{"compound": "Li4 Sb2 Sr1", "space_group": "R-3m", "method": "the study of doping limits (r²SCAN, against HSE06's band edges)", "E_pin(p-type) − E_VBM [eV]": -0.33, "n-type doping limit below the conduction band minimum [eV]": -0.68}
{"compound": "Cl48 Gd1 La1 Pb7 Th7", "space_group": "P3", "method": "r²SCAN+rVV10", "volume [Å³/atom]": 31.0}
{"compound": "Ca10 Co1 Cr9 O40", "space_group": "C2", "method": "r²SCAN+U", "formation energy per atom [eV/atom]": -2.33}
{"compound": "Ba2Zn(BO3)2", "space_group": "C2/m", "method": "r²SCAN", "bulk elastic modulus [GPa]": 84}